When Bi<sub>14</sub>WO<sub>24</sub>(-111) surface [P1, no. 1] is calculated with r2SCAN, the anion-site hydrogen adsorption energy ΔE<sub>ads</sub> is 0.44 eV.